First-principles data

* Cu4AgAl5 (P4/mmm), +2.4% [110] uniaxial strain: HSEsol density of electronic states g(E) within roughly 0.2 eV on either side of the Fermi level 0.258 states/eV per atom, σ (uniaxial, tension positive) 3.585 GPa
* InGa2BN4 (R3m): r²SCAN crystal density 6.046 g cm⁻³, mean distance to the closest neighbouring atom 1.820 Å, unit cell dimension a 3.136 Å, cell parameter along the c axis 31.06 Å, mean first-shell distance at the N site 1.932 Å
* TaMo3Se6Te2 (Cm), +1% uniaxial strain along [100]: HISS density of electronic states g(E) within roughly 0.4 eV on either side of the Fermi level 0.281 states/eV per atom
* CsTlSe (P4/nmm): SCAN (remark: doubtful) direction-averaged hole mass m_h (harmonic mean) 1.461 m₀
* LaGa2Si2 (P-3m1), in the LaAl2Si2 lattice: optB88-vdW density of electronic states g(E) within roughly 0.2 eV on either side of the Fermi level 0.471 states/eV per atom
* ordered SnTaTe0.25Se0.75 (I4mm), +2% biaxial strain in (001), no Poisson relaxation: AM05 density of electronic states g(E) within roughly 0.4 eV on either side of the Fermi level 0.417 states/eV per atom
* MgLi2SiTe4 (I-42m): PET-OMat-S+D3(BJ) (machine-learned potential) polycrystalline shear modulus in the Voigt-Reuss-Hill approximation 12.93 GPa, Young's modulus E in the Hill approximation 34.31 GPa, C11 46.15 GPa, C12 31.24 GPa, C13 25.30 GPa, C33 42.69 GPa
* beta-oxygen (O), +2% biaxial strain in (0001), no Poisson relaxation: LDA electron band mass 2.59 m₀
* In5Ga2N7 (R3m): r²SCAN volume 14.4 Å3/atom
* Ta3B2 (P4/mbm), +1% [100] uniaxial strain: r²SCAN cell parameter along the c axis 3.284 Å, crystal density 14.78 g cm⁻³, mean distance to the closest neighbouring atom 2.243 Å, shortest Ta–neighbor distance in the first coordination shell 2.448 Å, d_max from Ta to its first coordination shell 2.825 Å, strain averaged over the two transverse directions -0.201 % [experiment: unstrained Ta3B2 (D5a, tetragonal, P4/mbm): density = 15.01 g/cm³; unstrained Ta3B2 (tetragonal, U3Si2 type, P4/mbm): a = 6.184, c = 3.286 Å]
* HgZnSeTe (Cc): PET-OMAD-S (machine-learned potential) polycrystalline shear modulus in the Voigt-Reuss-Hill approximation 17.97 GPa, Young's modulus E in the Hill approximation 48.10 GPa, Poisson's ratio from the Hill-averaged bulk and shear moduli 0.338, longitudinal sound speed in the polycrystalline material 3.241 km s⁻¹, shear sound speed (polycrystalline) 1.603 km s⁻¹, Debye temperature (elastic) 176.3 K
* MoCl3 (Pm-3m): r²SCAN computed E_gap 0.00 eV